According to RPBE//r²SCAN+rVV10, the reaction NH2(surface) + 1/2 F2(g) → F(surface) + 1/2 N2(g) + H2(g) on GaN(10-10), with one NH2 on each top Ga and one H on each top N, after replacing 4.1 NH2 per nm² by F (0.99 nm² cell) (remark: not checked against measurements) has an average ΔE of reaction over the coverage range from zero to the present coverage of -2.87 eV.

According to rev-vdW-DF2, the surface dissociation step SiFN(CH3)2* + * → SiN(CH3)2* + F* on Co/Si-terminated CoSi2(110) (remark: not checked against measurements; the surface itself rearranges) has a ΔE of reaction with adsorbates at infinite separation of -0.07 eV.

At the r2SCAN meta-GGA level, In interstitial in a-HfO2 (for q = +3, averaged over cells with only the lowest-energy site of each counted) (remark: this method missed its lab check; a learned potential made the glass) shows a distance between In and the closest atom of 2.04 angstrom.

At the r²SCAN+rVV10 on r²SCAN geometries level, cleavage fracture on (211) planes in cubic magnesium oxide (space group Fm-3m) (separated between two adjacent mixed Mg–O layers, originally 0.86 Å apart) (remark: not checked against measurements; the clean faces are a reconstruction, which may need heat to form) shows a Griffith work of fracture after relaxation in a 1×1 in-plane cell (both fracture surfaces together) of 6.67 J/m^2.

According to HSE06 on r²SCAN geometries, Ni interstitial in a-La2O3 (averaged over the lowest-energy site in each cell) (remark: not checked against measurements; a learned potential made the glass; charge or spin leaves the guest in some cells) has a (0/+1) CTL above the VBM of 3.42 eV.

At the optB88-vdW//rev-vdW-DF2 level, Rh(CH2CHCH2)(CO)2* → Rh(CH2CHCH)(CO)2* + H* on Rh(111) already carrying 7.9 × 10¹⁴ O adatoms/cm² (surface cell area 1.01 nm²) (remark: the same calculation in rev-vdW-DF2 missed its lab check on clean surfaces' barriers; the barrier may be too high, as the path starts above the reactants' lowest state; the layer rearranges into a higher form than its reference, and a lower one may exist; the search may have missed a lower arrangement of the layer) shows an ETS relative to the gas-phase reactant of -0.40 eV and a change in transition-state energy from the clean surface, with both energies relative to the gas of 1.95 eV.

According to DD-PBE0 on HSE06 geometries, an yttrium–tantalum defect pair (YZr–TaHf) in HZO (space group Pc) (polar orthorhombic phase, Hf and Zr in alternate (001) planes, charge +1, spin 1/2, about C1 symmetry, nucleus: O with 2 Hf at 2.05 to 2.28 Å and 1 Zr at 2.17 Å, 2.39 Å from the atom with the most spin) (remark: a lower, rearranged state exists) has a ¹⁷O isotropic hyperfine coupling constant of -32.4 MHz, an axial component of the ¹⁷O hyperfine tensor, (A∥ − A_iso)/2 of -43.6 MHz, a ¹⁷O NQCC of -4.32 MHz and a Voronoi atomic spin population ρ of 0.267 electrons.

According to HSE06 ΔSCF on r²SCAN+rVV10 geometries, a C atom (in C12H29HfN3; bonded to H, N and C) of the adsorbed product of the step O-Hf(NEt2)3* + H → O-Hf(NEt2)2(NEtCHMe)* + H2 (earlier: Hf(NEt2)4 binds at O-H and loses NEt2 as HNEt2) on hydroxylated α-cristobalite SiO2(101) (single silanols, 4.9 OH/nm²) (0.61 nm⁻² coverage) (remark: not checked against measurements; the product may have lower forms; about the mean of a spin-split line) has a core-level C 1s binding-energy shift (relative to C bonded to 2 H, N and C in gaseous Hf(NEt2)4, a mean over 8 such atoms) of -0.76 eV.

At the HSE06 hybrid DFT level, a hydrogen–nitrogen defect pair (H_i–N_O) in bixbyite indium oxide (space group Ia-3) (net magnetization 1 μB (q = +3), 0 μB (q = +2), metastable geometry for q = +2) (remark: it has rearranged away from the named sites; one charge is never the lowest (negative U); a lower electronic state was found; the pair isn't bound at some charges; such values missed their lab check) shows an energy released on relaxing charge state +3 from the equilibrium geometry of charge state +2 to its own of 1.24 eV, an electron–phonon coupling strength (Huang–Rhys factor) in charge state +3, from the geometry of charge state +2 of 41, an energy of the effective phonon mode at charge +3, 1D configuration coordinate for the +3/+2 transition of 27 meV, an energy released on relaxing charge state +2 from the equilibrium geometry of charge state +3 to its own of 1.47 eV, an electron–phonon coupling strength (Huang–Rhys factor) in charge state +2, from the geometry of charge state +3 of 43 and an energy of the effective phonon mode at charge +2, 1D configuration coordinate for the +3/+2 transition of 31 meV.

At the r²SCAN-D4//ωB97X-D3(BJ) level, the prereactive complex in the gas-phase abstraction reaction of O atoms with Ta(CH3)3Cl2 forming Ta(CH2)(CH3)2Cl2 and OH (total spin 1) (remark: not checked against measurements) shows a ΔH_298 with respect to the isolated reactants of -308.6 kJ mol⁻¹.

At the r2SCAN meta-GGA level, a Ga atom (bonded to 4 O; 3.89 Å from the defect) at an O vacancy (charge +2; the missing O was bonded to 3 In; nearest metals In at 2.4 Å, In at 2.6 Å, In at 2.8 Å, In at 2.8 Å and Ga at 2.9 Å) in amorphous In-Ga oxide (In:Ga = 3:1) (remark: not checked against measurements; a learned potential made the glass; without the cell's charged background, about 0.2 eV higher per unit of positive charge; with the core hole its sign may differ) shows an initial-state Ga 1s binding energy relative to the average for gallium in the defect-free film of 0.05 eV and an initial-state chemical shift of the Ga 1s XPS binding energy from the same atom's defect-free value of 0.09 eV.

According to r2SCAN meta-GGA, a Ga atom (bonded to 4 O; to 5 O without the defect; 3.02 Å from the defect) at an O vacancy (charge +2; the missing O was bonded to 2 Ga and 1 Zn; nearest metals Zn at 2.2 Å, In at 2.5 Å, Ga at 2.7 Å, Ga at 3.0 Å and Zn at 3.2 Å) in amorphous In-Ga-Zn oxide (In:Ga:Zn = 2:3:1) (remark: such values missed their lab check; a learned potential made the glass) has a ⁷¹Ga quadrupole coupling C_Q (eQV_zz/h) of 17.7 MHz and an EFG asymmetry parameter η of 0.57.

At the rev-vdW-DF2 level, subsurface interstitial N under the Al-terminated Al3Ta(110) surface (the most weakly bound atom of an adsorbed layer of 4.3 N atoms/nm² (3 per cell), with the others left on the surface, most stable site 2.15 to 5 Å deep) shows a smallest of the three nitrogen vibration frequencies in the rigid-lattice approximation of 427 cm⁻¹, a N vibrational frequency (second highest of three modes, frozen lattice) of 442 cm⁻¹ and a N local vibrational mode (LVM) frequency, highest of three, host frozen of 462 cm⁻¹.

According to rev-vdW-DF2, a 4-atom Bi cluster on hydroxylated monoclinic HfO2(-111), with 2.3 terminal OH and 2.3 bridging OH per nm² (lowest form found, unreacted with the surface) (remark: the same calculation in r2SCAN+rVV10 missed its lab check) has an energy released per atom when isolated adatoms aggregate into the cluster (positive if exothermic) of 1.63 eV, an adatom detachment energy (one atom, final state an isolated adatom) of 2.65 eV, a mean adsorption energy per atom relative to free atoms (positive = exothermic) of 2.43 eV and a splitting energy into 2-atom + 2-atom adsorbed clusters of 2.12 eV.

At the rev-vdW-DF2 level, the band of the bend of SiH bonded to two Ge and Si (2 modes per cell) at the reacting site after the step AsH3(g) → AsH2* + H* (at the two atoms of one dimer (bare Si and bare Si)) on clean Si0.25Ge0.75(001)-2×1 (2.5 nm² cell) (remark: the product may have lower forms) shows an intensity-weighted band centre (harmonic) of 583 cm⁻¹.

At the r²SCAN with a full core hole level, an O atom (neighbours Zn at 1.94 Å (which has 4 O), In at 2.06 Å (5 O), In at 2.10 Å (6 O)) in amorphous InZnO_x (In/Zn = 1/2) (pristine, quenched model 2, 1 eV broadening, energies calibrated against the measured ZnO peak) (remark: such values missed their lab check; a learned potential made the glass) shows an O K-edge absorption onset at a cross section of 0.25 Mb of 531.54 eV, an absorption-weighted mean photon energy ⟨E⟩ at the O K edge from 528 to 548 eV of 538.24 eV, an energy of the 1st of 2 peaks in the oxygen K-edge X-ray absorption spectrum of 533.1 eV and a photon energy of O K-edge absorption peak 2 of 2 of 537.1 eV.

At the PBEsol on r²SCAN+rVV10 geometries level, BaTiO3 (perovskite, 8 f.u. cell, 4 Bi in place of Ba, 4 Sc in place of Ti) (1 SQS, stress = 0, SG Cc, pseudocubic a ≤ b ≤ c) (remark: this method missed its lab check) shows an optical dielectric constant along the a axis of 5.76, a high-frequency dielectric constant along b of 5.76 and an ε∞ along c of 5.36.

At the r²SCAN on HSE06 geometries level, a silver atom occupying an aluminum lattice site (AgAl) in wurtzite aluminum nitride (space group P63mc) (charge +1, spin 3/2, about C3v symmetry, nucleus: N with 3 Al at 1.88 to 1.90 Å and 1 Ag at 2.12 Å, 2.12 Å from the atom with the most spin, mean of 3 alike) (remark: in a test radical the isotropic part was over 25% off the all-electron value) shows an isotropic ¹⁴N hfcc of 10.2 MHz and an axial part b of the ¹⁴N hyperfine interaction (A∥ = a_iso + 2b) of 7.13 MHz.

According to HSE06 hybrid DFT, Hf-site La near the a-HfO2/a-InGaZn4O7 interface (5-coordinated site (all O) in amorphous HfO2, 0.8 Å away from interface 1) (remark: one site in one model) has a total spin magnetization in charge state -1 of 0.00 Bohr magnetons, a La–O bond length, the shortest bond of the La atom, in charge state -1 of 2.172 angstrom and an IAO charge of the La atom, charge state -1 of 0.94 e.

According to ωB97M-V/C-PCM//B3LYP-D4, aqueous-phase scission of the germanium–silicon bond in Ge(OH)F2-SiH3 (a molecular model for SiGe) by the HF2⁻ ion (3 additional explicit H₂O, etchant at 1 mol L⁻¹, associative reaction path) (remark: this method missed its lab check; ωB97M-V's barriers for Ge and SiGe are far above those from measured etch rates) has a Gibbs free energy barrier at 25 °C (largest rise from the reactants or any preceding minimum, including off-path minima) of 150.1 kJ mol⁻¹ and a log10 of the Eyring rate constant per bond (s⁻¹) at 25 °C and 1 M etchant of -13.5.

According to HSE06 hybrid DFT, a platinum atom occupying a zinc lattice site (PtZn) in cubic MgZn7Se8 (space group F-43m) (alloy with ordered site occupancy, 4b crystallographic site with 4 adjacent selenium atoms, 2.47 Å away on average) has a ZPL position for hole capture by a center of charge -1 of 1.63 eV, a lattice relaxation energy for hole capture by the -1 charge state of 0.22 eV, an average phonon energy ⟨ħω⟩ for hole trapping at a defect of charge -1 of 23 meV, a lower-bound estimate of the Huang–Rhys parameter S for hole trapping in charge state -1 of 9.8, a classical NMP hole-capture barrier (initial charge state -1) of 2.23 eV and a PL band maximum ħω_max for radiative capture of a VBM hole in charge state -1 of 1.41 eV.

At the LAK on r²SCAN geometries level, an H atom (neighbours Ga at 1.56 Å (which has 3 O), Ga at 2.05 Å (3 O); nearest O at 2.45 and 2.63 Å) at an O vacancy holding one H (charge -1; as H on metal; the missing O was bonded to 3 Ga; nearest metals Ga at 1.5 Å, Ga at 1.7 Å, Ga at 2.1 Å, Zn at 3.6 Å and Ga at 3.6 Å) in amorphous GaZnO_x (Ga/Zn = 2/1) (remark: such values missed their lab check, which had only other elements; a learned potential made the glass; metals trap two of the electrons) shows a C_Q (e²qQ/h) of ²H of 0.087 MHz and an EFG asymmetry parameter η of 0.15.

According to LAK on r²SCAN geometries, an O atom (neighbours Ga at 1.83 Å (which has 4 O), Ga at 1.90 Å (3 O), In at 2.11 Å (5 O); 2.42 Å from the defect) at an O vacancy holding one H (charge +1; as H on metal; the missing O was bonded to 1 In and 2 Ga; nearest metals Ga at 1.7 Å, In at 2.2 Å, Ga at 2.4 Å, In at 3.2 Å and Ga at 3.6 Å) in amorphous InGaO_x (In/Ga = 1/2) (remark: such values missed their lab check; a learned potential made the glass) has an oxygen-17 quadrupolar coupling C_Q of 4.37 MHz and an EFG asymmetry parameter η of 0.22.

According to B3LYP-D4/C-PCM, the first TS of the aqueous AlCl2(H2O)-AsH2 + HF reaction (Al-As bond breaking, cluster model of AlAs) (3 further explicit waters, etchant at 1 mol/L, direct path with no adduct; at this point: H transfer) has an Al-As bond distance (bond to the leaving group) of 2.572 angstrom and an abs(ν_imag) of 806 cm⁻¹.